Computed values

KNaCuAsO4 (I-4) | r2SCAN+rVV10 | ΔEf -1.6 eV per atom
MgAl4 (No. 139) | r2SCAN | ΔEf 0.0 eV per atom
CdGa26P26S (No. 160) | r2SCANh | ΔEf -0.5 eV per atom
CaF2-type cobalt disilicide | revTPSS | ΔEf -0.5 eV per atom; vs measured: formation enthalpy -24.6 kcal/mol (298 K)